Computed values

HfCo3Zn2 (P4/mmm) by optB88-vdW => computed bandgap 0.00 eV
InGa2N2As (No. 44), +0.75% biaxial strain in the (001) plane by LDA => computed bandgap 0.00 eV
BaO4Br2 (No. 68) by DD-RSH-CAM => computed bandgap 5.48 eV
LaPd4Zn (No. 216) by HISS => computed bandgap 0.00 eV
Ca3BeN2O (No. 123) by SCAN => computed bandgap 1.69 eV
Rb2MnI5Br (No. 107) by PBEsol+U => computed bandgap 0.00 eV
ordered WSe0.25Te1.75 (No. 8) by DD-RSH-CAM => computed bandgap 1.13 eV
ScTaP (P4/nmm) by HSEsol+SOC => computed bandgap 0.00 eV
TaNi6Si4 (No. 187) by HSE12s => computed bandgap 0.00 eV
MgCd2Sn (No. 123) by HSE06 => computed bandgap 0.00 eV
CaCu3Si (No. 107), on the lattice of CaPt3Si by HSE06 => computed bandgap 0.00 eV
YPd2Al (No. 194), at 3 GPa by r2SCAN => computed bandgap 0.00 eV
Ti3Mn2Pd (No. 123) by HSE06 => computed bandgap 0.00 eV
Y2Cu6B (No. 225) by HSEsol => computed bandgap 0.00 eV
Ca2PdAu (Immm) by HSE06 => computed bandgap 0.00 eV
MgAg2SiSe4 (No. 82), on the lattice of MgAg2SiS4 by HSE06 => computed bandgap 2.67 eV
half-Heusler NbIrGe, +3% uniaxial strain along [111], other dimensions held by r2SCAN => computed bandgap 0.79 eV
B-type yttrium oxide, +0.75% uniaxial strain along [100] by revTPSS => computed bandgap 4.11 eV; vs experimental value: unstrained Y2O3 (Ia-3): band gap 5.6 eV (approximate value)
AlGa3N3P (Cm) by HSE06 => computed bandgap 0.51 eV
TiAuAl2 (No. 123) by HISS+SOC => computed bandgap 0.00 eV
GaSnSe3 (No. 162) by HSE06+D3(BJ) => computed bandgap 0.55 eV
1T-hafnium diselenide, -1.6% uniaxial strain along [1-100] by DD-PBE0 => computed bandgap 0.82 eV; vs experimental value: unstrained HfSe2 (P-3m1): band gap 1.1 eV
Ag2HgSiS3Se (No. 8) by SOGGA => computed bandgap 0.41 eV
CdCo3O4 (R3m) by PBEsol+U (remark: not the ground state) => computed bandgap 0.00 eV
Ga2PN (No. 26) by HISS => computed bandgap 1.51 eV
SiN2 (Pa-3), +1.5% uniaxial strain along [110], other dimensions held by HSE06 => computed bandgap 6.55 eV
ZrCuInAl (Pmmm) by WC => computed bandgap 0.00 eV
SbB3P2As2 (No. 156) by HSE06 => computed bandgap 0.00 eV
NbMoS3Se (No. 156), -0.75% uniaxial strain along [11-20] by rev-vdW-DF2 => computed bandgap 0.00 eV
CaTaIr2Al (I-4m2), on the lattice of CaZrIr2Al by HSE06 => computed bandgap 0.00 eV
ordered Cs0.2Na0.8Cl (No. 71) by DD-RSH-CAM+SOC => computed bandgap 8.25 eV
Cs3Ag2AuCl6 (No. 12) by RS-DDH => computed bandgap 7.19 eV